DFT results

Crystal; System; Method; Remark; Shortest bond length between an Ga atom of the adsorbate and an Ti atom of the surface [Å]; Shortest bond length between an C atom of the adsorbate and an Ti atom of the surface [Å]; Shortest bond length between an Ga atom of the adsorbate and an Si atom of the surface [Å]; Shortest bond length between an H atom of the adsorbate and an Ti atom of the surface [Å]; Largest change in Ga–C bond distance upon adsorption [Å]; Largest change in C–H bond distance upon adsorption [Å]
GaEt3 adsorbed on bare C54-TiSi2(001); coverage 0.64 per nm², intact; r2SCAN+rVV10; "the thin slab distorts; the surface is metastable, as it has a lower form; at best metastable, as a reacted form is lower in r2SCAN+rVV10"; 2.92; 2.48; 2.50; 2.04; 0.123; 0.022